Task: estimate the optB86b-vdW result for NbW3Co8 intermetallic (P-4m2).
Answer: magnetic moment per atom 0.20 μB per atom

Q: What does optPBE-vdW give for Co2Pd2Pt intermetallic (I4mm)?
A: The magnetic moment per atom is 0.85 μB per atom.

Task: estimate the PBEsol result for Ni2Co4Al3 intermetallic (P-3m1).
Answer: magnetic moment per atom 0.45 μB per atom

Q: What does r2SCAN give for NiAg2Cu4 intermetallic (R3m) (external pressure of 10 GPa)?
A: The magnetic moment per atom is 0.06 μB per atom.

Task: estimate the HSEsol result for Ru3Co2 intermetallic (I4/mmm) (ε = +2.4% along [001], all other strain components zero) (remark: doubtful: the cells may be in different spin or electronic states, so their differences needn't come from the stated change).
Answer: magnetic moment per atom 1.24 μB per atom

Task: estimate the revTPSS result for C5 Si2 Ti2 V1 (P3m1).
Answer: magnetic moment per atom 0.06 μB per atom

Task: estimate the SOGGA11 result for VCu3 (P63/mmc) (remark: not the ground state).
Answer: magnetic moment per atom 0.42 μB per atom

Q: What does r2SCAN give for CoPt3Ni4 intermetallic (Imm2) (-1% (100) biaxial strain)?
A: The magnetic moment per atom is 0.82 μB per atom.

Task: estimate the rMS-RPBEl result for Ni4Pt4Cu intermetallic (I4/mmm).
Answer: magnetic moment per atom 0.50 μB per atom

Task: estimate the LDA+U result for CdCuO2 (cadmium copper oxide) (I-42d).
Answer: magnetic moment per atom 0.25 μB per atom

Q: What does r2SCAN give for CoIr2Ge4 (cobalt iridium germanide) (C2/m)?
A: The magnetic moment per atom is 0.09 μB per atom.

Q: What does HSE06+D3(BJ) give for C4H16Cl4FeN2 (P21/c) (external pressure of 0.5 GPa)?
A: The magnetic moment per atom is 0.15 μB per atom.